With r2SCAN, we obtain for intermetallic CoAu3Cu [C2/c] (remark: not the ground state; doubtful) a V/N of 15.3 Å³/atom.
With r2SCAN, we obtain for Ag2MgC2O6 [R-3] a V/N of 11.0 Å³/atom.
Calculations on intermetallic Ru7IrNi2 [P3m1] with TM (remark: doubtful: it includes the strain energy of another functional's geometry) yield a formation enthalpy of 0.06 eV atom⁻¹.
Calculations on intermetallic Ca2Rh3Zn [R-3m] with LDA yield a near-Fermi-level density of states (DOS, window half-width ≈ 0.2 eV) of 0.889 states/eV per atom.